Within DFT (PBEsol), In2W3O12 (space group #60) is found to have a formation energy from the elements of -2.01 eV atom⁻¹.

Within mBEEF, double perovskite Ba2FeMoO6 (space group #225) (remark: doubtful: it includes the strain energy of another functional's geometry) is found to have a formation energy from the elements of -2.56 eV atom⁻¹.

Within vdW-DF-cx, Ir2Si (space group #225) is found to have a formation energy from the elements of -0.39 eV atom⁻¹.

Within r2SCAN meta-GGA, Mn2Rh3Bi (space group #164) is found to have a formation energy from the elements of -0.31 eV atom⁻¹.

C6H8N3S5Re (space group P-1) was studied in DFT-LDA, where its formation energy from the elements equals -0.29 eV atom⁻¹.

GaSiTe3 (space group #12) was studied in DFT-LDA (remark: doubtful: it includes the strain energy of another functional's geometry), where its formation energy from the elements equals -0.12 eV atom⁻¹.

Within DFT-LDA, AgAlSTe (space group I212121) (remark: doubtful: it includes the strain energy of another functional's geometry) is found to have a formation energy from the elements of -0.52 eV atom⁻¹.

Within r2SCAN meta-GGA, Zr3N (space group P6322) is found to have a formation energy from the elements of -1.07 eV atom⁻¹.

Within r2SCAN meta-GGA, UNiSn2 (space group #129) (remark: not the ground state; doubtful) is found to have a formation energy from the elements of -0.29 eV atom⁻¹.

Within SOGGA, NiAs-type NiSe is found to have a formation energy from the elements of -0.31 eV atom⁻¹. As measured, NiSe (phase not stated) has a formation enthalpy of -14.1 kcal/mol (298 K).

TiAs4 (space group #65) was studied in rVV10, where its formation energy from the elements equals -0.15 eV atom⁻¹.

Within r2SCAN meta-GGA, Sc4Co2NiZn (space group #166) is found to have a formation energy from the elements of -0.32 eV atom⁻¹.

α-Al4SiC4 was studied in vdW-DF-cx (remark: doubtful: it includes the strain energy of another functional's geometry), where its formation energy from the elements equals -0.13 eV atom⁻¹.

Ca2MgAg4Cd3 (space group P-4m2) was studied in HSE06 hybrid DFT, where its formation energy from the elements equals -0.19 eV atom⁻¹.

antiperovskite Li3SeH was studied in RPA@r2SCAN, where its formation energy from the elements equals -1.04 eV atom⁻¹.

Within vdW-DF-cx, SnSi5 (space group #42) (remark: doubtful: it includes the strain energy of another functional's geometry) is found to have a formation energy from the elements of 0.19 eV atom⁻¹.